Simulation summary

[DFT-LDA] VNi intermetallic (space group P4/nmm), gold at the nickel position (Au_Ni), 1 in 16 (remark: doubtful: it includes the strain energy of another functional's geometry): substitutional energy = 0.78 eV
[DFT (PBEsol)] filled skutterudite BaOs4Sb12, neutral antimony-on-osmium antisite (Sb_Os), 34-atom cell, from the pure elements: formation enthalpy = 0.87 eV
[DFT (PBEsol)] Nb6VPd intermetallic (space group I4/mmm), (1 0 0) surface plane, 11.4 Å film: E_vac − EF = 4.44 eV
[DFT (PBEsol)] lithium radium iron fluoride (LiRaFeF6) (space group P312), (11-20) surface plane, 8.0 Å film: magnetic moment = 0.56 μ_B/atom
[DFT (r2SCAN)] Ti4GaC2As (space group P-6m2), (11-20) surface, 7.7 Å film: E_vac − EF = 3.70 eV
[DFT (r2SCAN)] AlB2-type vanadium diboride (space group P6/mmm), tungsten at the vanadium position (W_V), 12.5% W: lattice parameter a = 3.000 Å, unit-cell edge length c = 3.043 Å, average distance from the impurity site to the 12 nearest atoms = 2.332 Å, relative change in mean atomic volume = 1.723 %
[hybrid DFT (HSE06)] PtAu intermetallic (space group Cmmm), (1 0 0) surface plane, 6.9 Å film: calculated VBM–CBM gap = 0.00 eV [experiment: bulk Au0.5Pt0.5 (alloy): band gap 0 eV (metallic, no gap)]
[r2SCAN+rVV10] lithium manganese fluoride (LiMnF4) (space group P21/c), (0 1 0) surface plane, 11.6 Å film: ionisation energy = 7.34 eV
[hybrid DFT (HSE06)] ordered MoAs0.75P0.25 (space group Pm), silicon at the arsenic position (Si_As) (site 1 of 3), 1 in 12: substitutional energy = -0.05 eV
[HSE06+D3(BJ)] iridium tin sulfide (IrSnS4) (space group P2/m) (remark: doubtful: the cells may differ in a second way, such as a distortion that only some of them made, so their differences needn't come from the stated change): calculated VBM–CBM gap = 0.00 eV
[DFT (r2SCAN)] Ba2SrAu intermetallic (space group P4/mmm), lanthanum at the barium position (La_Ba), 1 in 16: substitutional energy = 0.22 eV
[DFT (PBEsol)] Mg5Pd4In4 intermetallic (space group I4/m), (1 1 0) surface plane, 8.6 Å film: E_vac − EF = 3.98 eV